Calculated properties

Task: estimate the r2SCAN+rVV10 result for a free-standing (001) film of 6 cation layers cut from polar orthorhombic (Pca21) HfO2 (polar axis c, 1×2 cell, with 2 × (OH⁻ added on the positive face and H⁺ added on the negative face), doped with 1 La for Hf and 1 F for O per 52 Å² cell, dopants in the outermost cation layer at the polarization's negative face) (remark: not checked against measurements).
Answer: min. La–F dist. 2.87 Å and avg. bond-vector change (far from dopants) 0.01 Å

Q: What does r2SCAN+rVV10//rev-vdW-DF2 give for the reaction Ti(N(CH3)2)2Cl* + AlH3Cl* → TiH(N(CH3)2)2Cl* + AlH2Cl* on Al-terminated γ-TiAl(110) (remark: this method puts whole depositions too far uphill; a bond is so stretched that an adsorbate may be little more than its pieces; the slab's lower magnetic state isn't used)?
A: The energy change of the surface reaction, each species adsorbed on its own is -0.19 eV.

Task: estimate the RPBE ΔSCF on r2SCAN+rVV10 geometries result for an O atom (bonded to C, and to 2 Ru of the surface) of intact adsorbed HCHO on pristine Ru(0001) (adsorption density 0.99 nm⁻²).
Answer: O 1s XPS peak position on a Fermi-referenced binding-energy scale calibrated with one measured line 530.66 eV

Task: estimate the scalar-relativistic r2SCAN result for the K–Ni pair (neutral atoms, isolated) (unrestricted formalism, lowest electronic state obtained).
Answer: twice the total spin projection (2S_z) at 1.8 Å 1, twice the total spin projection (2S_z) at 2 Å 1 and twice the total spin projection (2S_z) at 2.2 Å 1

Q: What does r2SCAN + Boltzmann transport with a constant mean free path give for L21 AlTiCu2 (r2SCAN-relaxed structure) (remark: not checked against measurements)?
A: The transverse Lorentz-force magnetoresistance Δρ/ρ (mean over three axes, B × MFP = 100 T nm) is 0.16 %, the transverse Lorentz-force magnetoresistance Δρ/ρ (mean over three axes, B × MFP = 1000 T nm) is 9.3 %, the longitudinal orbital magnetoresistance Δρ/ρ at Bℓ = 100 T nm, averaged over three axes is 0.26 % and the longitudinal orbital magnetoresistance Δρ/ρ at Bℓ = 1000 T nm, averaged over three axes is 14 %.

Q: What does PBEsol give for rutile TiO2 with 2 Al_Ti and 1 V_O per 16-f.u. cell ((110)-oriented film constrained to the RuO2 lattice, most stable arrangement tested, Cm phase, ideal rutile frame with a ≤ b, single-domain state at fixed strain and 0 K) (remark: the same calculation in r2SCAN+rVV10 missed its lab check; the rutile cell can't hold a distortion that may lower it; for one orientation of the dopants; the cell is polar, so this may be a frozen ferroelectric's response; undoped rutile TiO2 comes out much too soft)?
A: The average total (electronic + ionic) dielectric constant is 70.7, the out-of-plane ε(0) is 62.8, the static dielectric constant along a is 65.2, the static relative permittivity along the b axis is 65.2 and the c-axis static dielectric constant is 81.6.

Q: What does ωB97M-V//ωB97X-D3(BJ) give for gaseous [GaF3]2 (name: gallium trifluoride dimer)?
A: The E(cation, optimized) − E(cation, neutral geometry) is -1.68 eV and the energy change on anion relaxation after vertical electron attachment (with structural rearrangement) is -1.40 eV.

Task: estimate the r2SCAN molecular dynamics result for the O primary knock-on atom (PKA) in hafnium(IV) oxide (monoclinic baddeleyite structure, axes a < b < c, β = 99°, bonded to 4 Hf, 192-atom cell at 0 K, kicked along [1 0.07 0.37], 61° from pointing at a bonded neighbour, on a line that passes 0.9 Å from the O atom 2.8 Å ahead, one trajectory after a recoil of 27.1 eV).
Answer: kinetic energy of the primary knock-on atom at 2.49 fs 26.09 eV, kinetic energy of the primary knock-on atom at 3.74 fs 24.98 eV, kinetic energy of the primary knock-on atom at 5.64 fs 22.69 eV, kinetic energy of the primary knock-on atom at 8.29 fs 18.43 eV, kinetic energy of the primary knock-on atom at 12.77 fs 13.09 eV and kinetic energy of the primary knock-on atom at 19.17 fs 2.43 eV

Q: What does ωB97X-D3(BJ) give for the transition state of the gas-phase reaction Zr(N(CH3)2)4 + SiH(NH2)3 → ZrH(N(CH3)2)3 + Si(NH2)3(N(CH3)2) (singlet path; second reactant: a molecular model of a hydride on nitride; surface modeled: silicon nitride) (remark: another of the model's groups binds in the highest saddle, which may lie too low)?
A: The Zr···N separation in the bond undergoing cleavage is 2.33 Å, the Zr-N Mayer bond order (breaking bond) is 0.38, the Si···H separation in the bond undergoing cleavage is 1.61 Å, the Si-H Mayer bond order (breaking bond) is 0.65, the interatomic distance R(Zr-H) of the incipient bond is 2.14 Å and the Mayer bond order of the forming Zr-H bond is 0.29.

Q: What does LDA give for polar o-Hf0.5Zr0.5O2 co-doped on the cation sublattice with Sc (12.5%) and Nb (12.5%) (no applied stress, random alloy modelled by one Hf12Zr12Sc4Nb4O64 SQS, single-domain, axis convention: 1 the longest axis, 3 parallel to P on the fluorite-referenced branch) (remark: not checked against measurements)?
A: The piezoelectric tensor element e33 is -1.61 C/m2, the piezoelectric tensor element e31 is -1.56 C/m2, the piezoelectric tensor element e32 is -1.65 C/m2, the piezoelectric tensor element e15 is -0.27 C/m2 and the piezoelectric tensor element e24 is 0.75 C/m2.

Task: estimate the CCSD(T)//ωB97X-D3(BJ) result for e + IrOCl3 → O + IrCl3+ + 2e (dissociative ionization, gas phase) (remark: not checked against measurements; some of this molecule's thresholds have a large triples correction; a ground state's spin is unsure).
Answer: thermochemical threshold at 0 K 13.39 eV

Task: estimate the scalar-relativistic CCSD(T) result for an isolated pair of neutral Zr and Pd atoms (lowest electronic state found, head-on collision, by centre-of-mass energy) (remark: not checked against measurements).
Answer: distance of closest approach r_0 at E = 1000 eV 0.681 Å and distance of closest approach r_0 at E = 3000 eV 0.4812 Å

Q: What does ωB97M(2)//PBE0-D3(BJ) give for the gas-phase reaction Si(CH3)3(OH) → Si(CH2)(CH3)2 + H2O (remark: the same calculation in ωB97M-V missed its lab check on main-group barriers; the saddle lies below the separated products)?
A: The enthalpy barrier at 298 K for one step is 302.7 kJ mol⁻¹.

Q: What does r2SCAN give for polar orthorhombic HfO2 (space group 29) with cation-site Co at 9.38% and compensating O vacancies on 4.69% of the O sublattice (unstressed, disorder represented by a single Hf29Co3O61 quasirandom cell)?
A: The tr(ε^S)/3 (static, relative) is 22.0, the static dielectric constant along the long a axis at fixed strain is 19.0, the static dielectric tensor component ε_22 at constant strain is 23.0 and the static dielectric tensor component ε_33 at fixed strain, with 3 along the polar axis c is 23.9.

Q: What does r2SCAN+rVV10 give for HF on p(2×2)-O/Pt(111), 0.25 ML O in fcc hollows (molecularly adsorbed at 0.94 per nm²)?
A: The shortest H···O hydrogen-bond distance (adsorbate F-H donor) is 1.88 Å and the maximum change in F–H bond length upon adsorption is 0.015 Å.

Task: estimate the r2SCAN+rVV10 result for a substrate-free Hf0.5Zr0.5O2 film 6 cation layers thick, cut parallel to the (100) plane of the monoclinic P21/c crystal (cations ordered in alternating Hf and Zr planes, 1 H2O per surface, in-plane cell area 27 Å²) (remark: not checked against measurements; sensitive to the arrangement of H; the k-mesh can miss a band edge).
Answer: electron affinity measured from the bulk E_C to the mean of the two surface vacuum levels 2.65 eV

Q: What does harmonic transition-state theory on rev-vdW-DF2 give for the dissociation of Ta(NH)Cl3* into TaNCl3* and H* on N-terminated ε-TaN(10-11) (remark: this method missed its lab check on barriers)?
A: The decadic logarithm of the forward rate coefficient in s⁻¹ at 200 °C is 7.6, the decadic logarithm of the forward rate coefficient in s⁻¹ at 300 °C is 8.6, the decadic logarithm of the forward rate coefficient in s⁻¹ at 400 °C is 9.4 and the log10(k_rev/s⁻¹) at 300 °C, per site at unit coverages is -1.2.

Task: estimate the DD-RSH-CAM result for interstitial Cu in bixbyite In2O3 (Ia-3).
Answer: nearest-neighbour distance d_NN of Cu (neighbour: O), charge +3 1.98 Å, nearest-neighbour distance d_NN of Cu (neighbour: O), charge +2 2.03 Å and nearest-neighbour distance d_NN of Cu (neighbour: O), charge +1 1.91 Å

Task: estimate the PBE0-D3(BJ)//ωB97X-D3(BJ) result for e + SiHBrI2 → I + SiHBrI+ + 2e (dissociative ionization, gas phase) (remark: not checked against measurements).
Answer: thermochemical threshold at 0 K 10.56 eV

Q: What does scalar-relativistic r2SCAN give for the Al–Mo pair (neutral atoms, isolated) (lowest state found, impact parameter b = 0, vs. E_cm) (remark: not checked against measurements)?
A: The distance of closest approach r_0 at E = 1 eV is 1.933 Å, the distance of closest approach r_0 at E = 3 eV is 1.776 Å, the distance of closest approach r_0 at E = 10 eV is 1.530 Å, the distance of closest approach r_0 at E = 30 eV is 1.283 Å, the distance of closest approach r_0 at E = 100 eV is 1.007 Å and the distance of closest approach r_0 at E = 300 eV is 0.744 Å.

Q: What does r2SCAN+rVV10 give for the reaction SiCl3* + H* → SiCl2* + HCl(g) (elimination from an adsorbed fragment; the group's Cl leaves with the other site's H) at neighbouring atoms of two dimers in one row (Si-SiCl3 and Si-H) on otherwise H-covered Si(001)-2×1 (2.36 nm² cell)?
A: The d(Cl–H) at the TS (bond formed) is 1.40 Å, the d(Si–Cl) at the TS (bond cleaved) is 3.05 Å, the d(Si–H) at the TS (bond cleaved) is 1.99 Å and the lower bound on the imaginary vibrational wavenumber of the transition state is 217 cm-1.

Q: What does optB88-vdW//rev-vdW-DF2 give for AlCpCl2 adsorbed on Al/Rh-terminated RhAl(110) (remark: the same calculation in rev-vdW-DF2 missed its lab check)?
A: The adsorption energy ΔE_ads (exothermic negative) is -2.53 eV and the formation energy referenced to solid Al and gas-phase CH4, HCl and H2 is 0.89 eV.

Task: estimate the RPBE result for C in an interstitial position (C_i) in CaAl2 (Fd-3m, cubic) (remark: not checked against measurements).
Answer: ΔE_f relative to the most stable C site (Al-rich limit set by E_f = 0 for a native defect) 0.00 eV, ΔE_f relative to the most stable C site (Ca-rich limit set by E_f = 0 for a native defect) 0.00 eV and relative formation energy of C (most stable site = 0) at chemical potentials midway between the two limits 0.00 eV

Q: What does rev-vdW-DF2 give for the dissociation of adsorbed H2 into 2 H adatoms on Mo(110) with CH2CHCH2 preadsorbed at 1.8 nm⁻² (surface cell area 1.12 nm²) (remark: this method missed its lab check on clean surfaces' barriers)?
A: The forward activation barrier from the adsorbed reactant is 0.04 eV, the E_a,rev (from separately adsorbed products) is 1.14 eV, the apparent activation energy relative to the gas-phase reactant is -0.35 eV and the transition-state destabilisation relative to the clean surface, both energies referenced to the gas (positive = less stable) is -0.02 eV.